Calculated properties

| compound | symmetry | functional | result |
|---|---|---|---|
| Ag3CuCl4 | I-42m | GFN1-xTB (tight binding) | shear modulus (Hill average) 6.50 GPa; Young's modulus (Hill average) 18.64 GPa; elastic constant C11 51.80 GPa; elastic constant C12 43.84 GPa; elastic constant C13 43.56 GPa |
| InGa3N2As2 | R3m | PET-OMat-S (machine-learned potential) | shear modulus (Hill average) 29.21 GPa; Young's modulus (Hill average) 77.56 GPa; elastic constant C11 102.3 GPa; elastic constant C12 49.18 GPa; elastic constant C13 56.64 GPa; elastic constant C33 165.5 GPa |
| Ru4RhAg | P-6m2 | PET-MAD-S 1.6 (machine-learned potential) | shear modulus (Hill average) 110.6 GPa; Young's modulus (Hill average) 285.3 GPa; elastic constant C11 449.7 GPa; elastic constant C12 172.0 GPa; elastic constant C13 106.6 GPa; elastic constant C33 386.9 GPa |
| Ba4N2BrI | R-3m | PET-MAD-S 1.6 (machine-learned potential) | shear modulus (Hill average) 19.43 GPa; Young's modulus (Hill average) 49.92 GPa; elastic constant C11 61.00 GPa; elastic constant C12 25.94 GPa; elastic constant C13 25.38 GPa; elastic constant C33 72.71 GPa |